{"formula": "Y2CoFeO6", "sg": "C2/m", "xc": "r2SCAN+U", "electron effective mass m* along a direction tilted 6° from the reciprocal axis a* [m₀]": 0.71, "electron effective mass along b [m₀]": 1.8, "electron mass 6° off the c-axis [m₀]": 2.0}
{"formula": "CuS(0001) (P6_3/mmc) on top of CrB(111) (Cmcm)", "xc": "r2SCAN+rVV10", "ideal work of separation (W_sep) [J/m2]": 1.65, "shortest interatomic distance across the interface [Å]": 2.03, "work function difference (film minus the substrate) [eV]": 0.54}
{"formula": "a-Hf2Si2N2O5", "case": "substitutional selenium impurity at the oxygen site (Se_O), average over sites", "xc": "HSE06", "remark": "this method failed its lab check in oxides; a learned potential made the glass; only 2 of 6 sites gave a value", "effective U for charge state 0 [eV]": 3.32}
{"formula": "KCdIrCl6 (potassium cadmium iridium chloride)", "sg": "P312", "xc": "r2SCAN+rVV10", "Ir-site V_zz [×10²¹ V/m²]": 0.74, "η_Q(Ir)": 0.00, "size of the Ir NMR quadrupolar coupling C_Q [MHz]": 14.7, "highest NQR transition frequency for Ir [MHz]": 7.34}
{"formula": "ZnInGaO4 (zinc indium gallium oxide)", "sg": "R3m", "case": "substitutional vanadium impurity at the gallium site, under the most favorable growth conditions for the defect", "xc": "r2SCAN with HSE06 band edges", "E_f(q = +1, E_F = E_VBM) [eV]": -2.06, "E_f(q = 0, E_F = E_VBM) [eV]": 0.66}
{"formula": "Sr2FeTiO6 (strontium iron titanium oxide)", "sg": "P4/mmm", "xc": "r2SCAN+U", "Ti-site V_zz [×10²¹ V/m²]": 2.64, "size of the Ti NMR quadrupolar coupling C_Q [MHz]": 15.8, "highest NQR transition frequency for Ti [MHz]": 3.38}
{"formula": "PtSi(100) (Pnma) on top of SiC(111)B (F-43m)", "xc": "r2SCAN+rVV10", "shortest interatomic distance across the interface [Å]": 1.86, "interface dipole (ID) [eV]": 0.54}
{"formula": "monoclinic ZrO2", "sg": "P2_1/c", "case": "pair made of a substitutional gallium impurity at the zirconium site and a substitutional gallium impurity at the zirconium site (Ga_Zr–Ga_Zr)", "xc": "HSE06", "remark": "shallow levels aren't counted", "max. stable charge state [e]": 0, "lower limit of the stable charge-state range [e]": -2}
{"formula": "NaErS2(0001) (R-3m) on top of ZnS(0001)A (P6_3mc) [4H polytype]", "xc": "r2SCAN+rVV10", "ideal work of separation (W_sep) [J/m2]": 0.90, "shortest interatomic distance across the interface [Å]": 2.46, "interface dipole (ID) [eV]": -3.05}
{"formula": "amorphous TiO2/InAlAs2 heterojunction", "xc": "r2SCAN with hybrid band edges", "remark": "a learned potential made the glass; this method failed its lab check", "CBO (insulator relative to the semiconductor) [eV]": 0.384}
{"formula": "NiFeO3", "sg": "R3", "xc": "r2SCAN+U", "one-dimensional r.m.s. amplitude of vibration of nickel atoms at 298 K [Å]": 0.063, "one-dimensional r.m.s. amplitude of vibration of iron atoms at 298 K [Å]": 0.059, "one-dimensional r.m.s. amplitude of vibration of oxygen atoms at 298 K [Å]": 0.070}
{"formula": "Mn4Fe8GeSi3", "sg": "R-3m", "xc": "r2SCAN+SOC", "magnetocrystalline anisotropy constant [MJ/m³]": 0.89, "MCA energy [meV per magnetic atom]": 0.081}
{"formula": "amorphous FeAlBC alloy (atomic ratio Fe:Al:B:C = 55:17:19:9)", "xc": "r2SCAN", "remark": "a learned potential made the glass", "tensile modulus [GPa]": 162.915}
{"formula": "Ba2Pt3O8", "sg": "C2/m", "xc": "r2SCAN", "polaron mass for holes [m₀]": 4.8}
{"formula": "HgBeTe2 (mercury beryllium telluride)", "sg": "Cm", "xc": "r2SCAN+rVV10", "r.m.s. amplitude of vibration of tellurium parallel to the a axis at 298 K [Å]": 0.113, "rms displacement of Te along the b axis at 298 K [Å]": 0.118, "u_rms of Te along c at 298 K [Å]": 0.109}
{"formula": "SrZnB2O5", "sg": "C2", "xc": "r2SCAN", "one-dimensional r.m.s. amplitude of vibration of strontium atoms at 298 K [Å]": 0.101, "one-dimensional r.m.s. amplitude of vibration of zinc atoms at 298 K [Å]": 0.110, "one-dimensional r.m.s. amplitude of vibration of boron atoms at 298 K [Å]": 0.092, "one-dimensional r.m.s. amplitude of vibration of oxygen atoms at 298 K [Å]": 0.108}
{"formula": "RbMnCl3·2H2O", "sg": "P-1", "xc": "r2SCAN+SOC", "local orbital moment on Mn with [1 −0.55 0.77] as the spin quantisation axis [Bohr magnetons]": 0.005, "local orbital moment on Mn with [0.35 1 0.74] as the spin quantisation axis [Bohr magnetons]": 0.003}
{"formula": "La2CoPt3Si4", "sg": "P-4m2", "xc": "r2SCAN", "η_Q(La)": 0.11}
{"formula": "Tm3Ir4Ge13", "sg": "Pm-3n", "case": "193Ir Mössbauer spectrum", "xc": "r2SCAN", "quadrupole splitting ΔE_Q of Ir [mm/s]": 0.67, "Ir-site V_zz [×10²¹ V/m²]": 4.36, "η_Q(Ir)": 0.00}
{"formula": "Ba6SnNb4O18 (barium tin niobium oxide)", "sg": "R-3m", "case": "oxygen vacancy (V_O), Wyckoff site 18h, x = 0.16, y = 0.84, z = 0.53", "xc": "r2SCAN with HSE06 band edges", "remark": "further charges may be stable", "(2+/1+) charge transition level below the CBM [eV]": 1.05, "donor ionization energy (1+/0) [eV]": 0.58}
{"formula": "Sc6AtO12", "sg": "R-3", "xc": "r2SCAN", "energy above the convex hull [meV per atom]": 16, "density [g cm⁻³]": 4.94, "DFT+SOC formation energy [eV per atom]": -3.052}
{"formula": "TlAuZrSe3 (thallium gold zirconium selenide)", "sg": "P2_1/m", "xc": "r2SCAN+rVV10", "Au-site V_zz [×10²¹ V/m²]": -7.98, "η_Q(Au)": 0.41, "size of the Au NMR quadrupolar coupling C_Q [MHz]": 106, "highest NQR transition frequency for Au [MHz]": 54.2}
{"formula": "Eu2YTaO6 (europium yttrium tantalum oxide)", "sg": "P2_1/c", "xc": "r2SCAN+U", "Néel temperature [K]": 4.3, "mean-field estimate of the ordering temperature [K]": 5.0, "Weiss temperature θ_W [K]": 2.3, "magnon bandwidth [meV]": 0.48, "maximum magnon velocity [km s⁻¹]": 0.098}
{"formula": "Ca2LaNbO6", "sg": "R3", "case": "La on Nb's site, in the growth that favours it most", "xc": "r2SCAN with HSE06 band edges", "remark": "further charges may be stable", "defect formation energy at mid-gap [eV]": 0.50}